rhombohedral Cd5S2Se3 (R3m) | M08-HX | calculated electronic band gap 3.80 eV
trigonal Al6As5Sb (P3m1), biaxially strained by +3% in the (0001) plane, cell otherwise fixed | HSE | calculated electronic band gap 1.31 eV
tetragonal Sn2YMg (P4/mmm), strained +2.25% in shear between [001] and [110] | HISS | calculated electronic band gap 0.00 eV
monoclinic Al2Na2SSe3 (C2), in the unit cell of Ag2Al2SSe3 | DSH | calculated electronic band gap 5.21 eV
cubic NiMn3 (Pm-3m) | optB86b-vdW (remark: doubtful) | calculated electronic band gap 0.00 eV
orthorhombic AgAuBaGe2 (F222) | optPBE-vdW | calculated electronic band gap 0.00 eV
orthorhombic TiLi2K2Se4 (C222), strained +0.75% in shear between [100] and [001] | HSE | calculated electronic band gap 2.70 eV
Al2NP (P3m1), at 5 GPa | vdW-DF3-opt1 | calculated electronic band gap 0.00 eV
tetragonal NiCo2ScC (P4/mmm) | HSE | calculated electronic band gap 0.00 eV
orthorhombic silicon monotelluride (SiTe) (Cmc2_1), (010) plane strained biaxially by -2% | GW (G0W0 from r2SCAN) | calculated electronic band gap 1.13 eV; vs experiment: unstrained SiTe (amorphous): optical gap = 1.24 eV (mobility edge to mobility edge transition, pump-probe reflectivity)
orthorhombic AuPtAg10 (Fmmm), (100) plane strained biaxially by +1.5% | HSE | calculated electronic band gap 0.00 eV
Ni2PdIn (P4/mmm), on the lattice of Ni2AuIn | GGA-PBEsol | calculated electronic band gap 0.00 eV